DFT results

When Hg substituting for Na in Na2MgC2O6 [R-3] (1 in 8) is calculated with vdW-DF-C09, the total magnetic moment per cell is 1 μB and the highest spin magnetic moment among all atomic sites is 0.444 μB.
When a substitutional bismuth impurity at the tellurium site (BiTe) (next to 2 Cd and 2 Hg) in HgCdSTe [P2] (substitution level 1/6) is calculated with DFT (PBE) (remark: doubtful), the total magnetic moment per cell is 0.158 μB and the highest spin magnetic moment among all atomic sites is 0.031 μB.
When a substitutional lanthanum impurity at the strontium site (LaSr) in CaC2-type strontium carbide (substitution level 1/8) is calculated with r²SCAN+rVV10 (remark: doubtful: the moment doesn't fit the electron count, so bands are partly filled on this k-mesh), the total magnetic moment per cell is 0.554 μB and the highest spin magnetic moment among all atomic sites is 0.033 μB.
When a substitutional iron impurity at the manganese site (FeMn) in CaMnAsBi [I-4m2] (at a (001) biaxial strain of +3% (ordered structure's axes), site fraction 1/10) is calculated with hybrid DFT (HSE06) (remark: doubtful: the k-mesh, or the interpolation on it, may be too coarse), the total magnetic moment per cell is 1 μB.
When a substitutional nitrogen impurity at the oxygen site (NO) in 2H-silver gallium oxide (25% N doping) is calculated with DFT (PBE), the total magnetic moment per cell is 0.980 μB and the highest spin magnetic moment among all atomic sites is 0.512 μB.
When a neutral indium-site vacancy (VIn) (site 1 of 6) in In6PAs5 [P3m1] (cell size N_atoms = 36) is calculated with PBE0 (remark: doubtful), the total magnetic moment per cell is 0.000 μB and the highest spin magnetic moment among all atomic sites is 0.000 μB.
When a neutral germanium-site vacancy (VGe) in germanium nitride (Ge3N4) [I-43d] (cell size N_atoms = 28) is calculated with PBE+D3(BJ), the total magnetic moment per cell is 4 μB and the highest spin magnetic moment among all atomic sites is 0.769 μB.
We ran r²SCANh on a substitutional lead impurity at the lithium site (PbLi) (site 2 of 2) in ZrLi2TeO6 [R3] (25% Pb doping) (remark: doubtful) and found that its total magnetic moment per cell is 0.998 μB.
We ran DFT (PBEsol) on a neutral zirconium-site vacancy (VZr) in ordered Hf0.5Zr0.5O2 [Pmn21] (cell size N_atoms = 24) and found that its total magnetic moment per cell is 3.938 μB and its highest spin magnetic moment among all atomic sites is 0.669 μB.
We ran DFT (PBE) on a neutral Al vacancy in LiAlH4 [Cmm2] (under +0.75% of biaxial strain in the (110) plane, 48-atom cell) and found that its total magnetic moment per cell is 3 μB and its highest spin magnetic moment among all atomic sites is 0.514 μB.
When a substitutional arsenic impurity at the tellurium site (AsTe) in antifluorite lithium telluride [Fm-3m] (25% As doping) is calculated with HSEsol (remark: doubtful), the total magnetic moment per cell is 0.250 μB and the highest spin magnetic moment among all atomic sites is 0.100 μB.
When a substitutional tin impurity at the titanium site (SnTi) in BiTiLa2O6 [R3] (substitution level 1/4) is calculated with DFT (PBEsol), the total magnetic moment per cell is 4 μB and the highest spin magnetic moment among all atomic sites is 0.106 μB.
When a neutral magnesium-site vacancy (VMg) (site 1 of 2) in ordered Mg0.75Zn0.25O [P-6m2] (cell size N_atoms = 32) is calculated with DFT (PBE) (remark: doubtful: the moment doesn't fit the electron count, so bands are partly filled on this k-mesh), the total magnetic moment per cell is 1.622 μB and the highest spin magnetic moment among all atomic sites is 0.155 μB.
When a neutral magnesium-site vacancy (VMg) in brucite H2MgO2 [P-3m1] (cell size N_atoms = 45) is calculated with vdW-DF, the total magnetic moment per cell is 2 μB and the highest spin magnetic moment among all atomic sites is 0.233 μB.
We ran DFT (PBEsol) on a neutral gallium-site vacancy (VGa) (site 4 of 5) in Al2Ga5As7 [Cm] (cell size N_atoms = 42) and found that its total magnetic moment per cell is 1 μB and its highest spin magnetic moment among all atomic sites is 0.119 μB.
When a neutral boron-site vacancy (VB) in AlBN2 [P-4m2] (cell size N_atoms = 64) is calculated with TPSS, the total magnetic moment per cell is 3 μB and the highest spin magnetic moment among all atomic sites is 0.386 μB.
When a neutral iodine-site vacancy (VI) (site 2 of 2) in TlGeI3 [Cmcm] (cell size N_atoms = 30) is calculated with DFT (PBE) (remark: doubtful), the total magnetic moment per cell is 0.250 μB and the highest spin magnetic moment among all atomic sites is 0.019 μB.
We ran DFT (r2SCAN) on a neutral nitrogen-site vacancy (VN) in chalcopyrite magnesium silicon nitride [I-42d] (cell size N_atoms = 32) and found that its total magnetic moment per cell is 1 μB and its highest spin magnetic moment among all atomic sites is 0.135 μB.
When a neutral Al vacancy in AlPSe4 [C2] (36-atom cell) is calculated with rev-vdW-DF2, the total magnetic moment per cell is 0.996 μB and the highest spin magnetic moment among all atomic sites is 0.194 μB.
When a neutral aluminum-site vacancy (VAl) (next to 1 Al and 3 S) in ordered AlSe0.5S0.5 [P-6m2] (biaxially strained by +1.5% in the (0001) plane (ordered-cell indices), supercell of 32 atoms) is calculated with PBE+D3 (remark: doubtful), the total magnetic moment per cell is 1 μB.
When Se substituting for I in CaH12O6I2 [P321] (1 in 4) is calculated with DFT (PBEsol), the total magnetic moment per cell is 0.999 μB and the highest spin magnetic moment among all atomic sites is 0.436 μB.
We ran DFT-LDA on a neutral nitrogen self-interstitial (N_i) in ordered Ga0.5In0.5N [P3m1] (cell size N_atoms = 36) and found that its total magnetic moment per cell is 1.074 μB and its highest spin magnetic moment among all atomic sites is 0.424 μB.
We ran rVV10 on a substitutional selenium impurity at the chlorine site (Se_Cl) in vanadium(III) oxychloride (VOCl) [Pmmn] (12.5% Se-doped, under +1.5% (001) epitaxial strain) and found that its total magnetic moment per cell is 15 μB and its highest spin magnetic moment among all atomic sites is 1.550 μB.
We ran DFT (PBEsol) on a substitutional boron atom (BC) in a sheet of carbon (C) (3.12% B doping) (remark: doubtful) and found that its total magnetic moment per cell is 0.443 μB and its highest spin magnetic moment among all atomic sites is 0.021 μB.